Calculated properties

compound, space group, system, functional, remark, result
gas-phase dissociative electron attachment e⁻ + Y(NH2)(OEt)2 → Y(OEt)2 + NH2⁻, -, -, B2GP-PLYP-D3(BJ)//ωB97X-D3(BJ), not checked against measurements, thermochemical threshold energy at 0 K 3.32 eV
amorphous ternary oxide containing indium and gallium in a mole ratio of 1 to 5, -, "Ga atom (bonded to 4 O; 3.86 Å from the defect) at an O vacancy (charge 0; the missing O was bonded to 3 Ga; nearest metals Ga at 1.9 Å, Ga at 2.2 Å, Ga at 2.4 Å, Ga at 2.6 Å and Ga at 3.9 Å)", LAK on r2SCAN geometries, such values missed their lab check; a learned potential made the glass, quadrupole coupling C_Q of ⁷¹Ga 21.0 MHz
GaP, -, "gallium-on-phosphorus antisite defect (Ga_{P}), charge 0, spin 1, about C3v symmetry, nucleus: Ga with 4 Ga at 2.35 to 2.50 Å, part of the defect and with the most spin", DD-PBE0 on HSE06 geometries, the ground state is unsure; the isotropic part lacks core polarization, isotropic ⁶⁹Ga hyperfine coupling a -70.0 MHz; axial ⁶⁹Ga hyperfine coupling b (A∥ = a + 2b) -42.9 MHz
CH3N(CH2)CHCH adsorbed on CoSi2(110) exposing both Co and Si atoms, -, -, rev-vdW-DF2, -, net Bader charge on the adsorbate -1.67 e; work function change on adsorption (one adsorbate per 1.21 nm²) -0.87 eV; highest harmonic wavenumber of the adsorbate 3043 cm-1
clean GaAs(110) surface, -, "surface Ga atom (bonded to 3 As, and to S of the adsorbate; 0.4 Å below the adsorbate-free surface's top heavy atom) beside intact adsorbed H2S, coverage 0.74 per nm²", r2SCAN ΔSCF on r2SCAN+rVV10 geometries, "its lab check passed, but had no case like this", core-level Ga 2p3/2 binding-energy shift (relative to the substrate's own line) 0.11 eV; initial-state part of the Ga 2p3/2 shift (relative to the substrate's own line) -0.12 eV; final-state (screening) part of the Ga 2p3/2 shift (relative to the substrate's own line) 0.23 eV
amorphous In2O3, -, "In atom (bonded to 6 O at 2.06 to 2.34 Å) (the lower in coupling of 2 such), defect-free, quenched sample 6", r2SCAN with semicore states, "such values missed their lab check, which had only other elements; a learned potential made the glass; the sign means little, as η is near 1", quadrupole coupling C_Q of ¹¹⁵In -135 MHz
stibnite Sb2S3, "Pnma, orthorhombic", ruthenium interstitial (Ru_{i}), r2SCAN+rVV10, this charge state isn't settled, "distance from the Ru atom to its nearest neighbour, S (charge +4) 2.40 Å"
gas-phase dissociation RhCp(vtms)(CO)⁺ → RhCp(vtms)⁺ + CO, -, vtms: vinyltrimethylsilane, ωB97M-V//ωB97X-D3(BJ), not checked against measurements, dissociation energy at 0 K 1.06 eV
amorphous ternary oxide containing indium and gallium in a mole ratio of 2 to 1, -, "In atom (bonded to 5 O; to 6 O without the defect; 2.52 Å from the defect) at an O vacancy holding two H (charge +2; as one H on metal and a hydroxyl; the missing O was bonded to 4 In; nearest metals In at 2.1 Å, In at 2.2 Å, In at 2.5 Å, In at 2.6 Å and Ga at 3.6 Å)", r²SCAN, "not checked against measurements; a learned potential made the glass; without the cell's charged background, about 0.2 eV higher per unit of positive charge; with the core hole its sign may differ", initial-state In 1s binding-energy shift (relative to its element's mean in the defect-free film) 0.36 eV; initial-state In 1s binding-energy shift (relative to the same atom without the defect) 0.22 eV
InGaZnO4, "P2/m, monoclinic", "magnesium-lithium pair (Mg_{Zn}–Li_{Zn}), Ga and Zn ordered in rows, charge 0, spin 1/2, about C1 symmetry, nucleus: O with 2 Ga at 1.86 to 2.11 Å and 2 Zn at 2.03 to 2.04 Å, 2.65 Å from the atom with the most spin", PBEsol on HSE06 geometries, -, isotropic ¹⁷O hyperfine coupling a 0.01 MHz; axial ¹⁷O hyperfine coupling b (A∥ = a + 2b) -11.0 MHz; quadrupole coupling eQVzz/h of ¹⁷O -2.53 MHz; net spin on the atom (in its Voronoi cell) 0.064 electrons
"amorphous multicomponent oxide with In, Ga and Zn cations in a mole ratio of 1:2:1", -, "O atom (bonded to 1 In, 1 Ga and 1 Zn; 3.01 Å from the defect) at interstitial H (charge -1; as H on metal; nearest metals Ga at 1.5 Å, Ga at 2.6 Å, Ga at 2.8 Å, Ga at 3.4 Å and Zn at 3.4 Å)", LAK on r2SCAN geometries, "such values missed their lab check; a learned potential made the glass; usually not the lowest form at this charge; includes a lasting rearrangement of the glass; the sign means little, as η is near 1", quadrupole coupling C_Q of ¹⁷O -3.19 MHz
electron-induced fragmentation of a free AlCl2(OCH2CF3) molecule into AlCl2 + OCH2CF3⁺ + 2e⁻ with the ion in a rearranged structure, -, -, CCSD(T)//ωB97X-D3(BJ), not checked against measurements, thermochemical threshold energy at 0 K 12.93 eV